{"compound": "CH3O adsorbed on Ru(0001) precovered with 11.8 O per nm²", "system": "1.02 nm² cell", "method": "rev-vdW-DF2", "net adsorbate charge (Bader partitioning of the electron density) [e]": -0.35, "ΔΦ_ads [eV]": -0.81, "highest unscaled harmonic adsorbate frequency ω_max [cm⁻¹]": 3031}
{"compound": "CF4 adsorbed on bare Mo(110)", "system": "coverage 0.89 per nm², intact", "method": "r2SCAN+rVV10", "Bader net charge on the adsorbed molecule or its fragments [e]": -0.06, "change in work function on adsorption (ΔΦ) [eV]": -0.16}